{"compound": "C10H14O4Pt", "space_group": "P-1", "method": "rVV10", "remark": "doubtful", "orientationally averaged effective hole mass (harmonic average) [mₑ]": 2.449}